Calculated properties

Q: What does TASK give for Hf_In defect near the interface between amorphous Al<sub>2</sub>O<sub>3</sub> and the amorphous In<sub>3</sub>GaZn<sub>2</sub>O<sub>8</sub> beneath it (2.4 Å deep in a-In<sub>3</sub>GaZn<sub>2</sub>O<sub>8</sub>, measured from interface 1) (remark: one site in one model; shallow levels aren't counted)?
A: The stable charge state across the a-In<sub>3</sub>GaZn<sub>2</sub>O<sub>8</sub> band gap is 1 e.